Simulation summary

According to DFT (r2SCAN), diffusion of interstitial Sn in AlTi2C [P6_3/mmc, #194] has a m_Sn at the TS of 0 μB, a saddle-point relaxation volume of 18.4 Å3, a minimum Sn-Al distance at the transition state of 2.52 angstrom and a minimum Sn-Ti distance at the transition state of 2.80 angstrom.

According to DFT (r2SCAN), Sn diffusion by exchange with a vacancy in vanadium aluminum carbide (V2AlC) [P6_3/mmc, #194] (replacing aluminum, with an aluminum-site vacancy as its partner) has a m_Sn at the TS of 0 μB, a saddle-point relaxation volume of 5.5 Å3, a minimum Sn-Al distance at the transition state of 2.73 angstrom and a minimum Sn-V distance at the transition state of 2.73 angstrom.